Calculated properties

Compound	Symmetry	System	Theory	Remark	Result
monoclinic hafnia	P2₁/c, monoclinic	Sn_Hf-S_O associate, charge -1, spin 1/2, on the O site with 3 Hf at a mean 2.08 Å, about C1 symmetry, nucleus: S with 1 Sn at 2.38 Å, 3 Hf at 2.39 to 3.06 Å and 1 O at 2.69 Å, part of the defect, 2.38 Å from the atom with the most spin	hybrid DFT (HSE06)	this charge is never the stable one	quadrupole coupling constant (QCC) eQV_zz/h for sulfur-33 -8.25 MHz; quadrupolar asymmetry parameter η_Q 0.89; ∫(ρ↑ − ρ↓) dV over the atom's Voronoi cell 0.151 electrons; local s-channel spin population (PAW-sphere projection) 0.010 electrons; integrated p spin density inside the atomic PAW sphere 0.091 electrons; N_d↑ − N_d↓ in the atom's PAW sphere 0.007 electrons
α-quartz SiO2	P3221	Al on Si's site next to S on O's site, charge +2, spin 1/2, about C1 symmetry, nucleus: S with 1 O at 1.58 Å and 1 Si at 2.35 Å, part of the defect and with the most spin	DD-PBE0 on HSE06 geometries	the sign means little, as η is near 1	quadrupole coupling constant (QCC) eQV_zz/h for sulfur-33 -36.3 MHz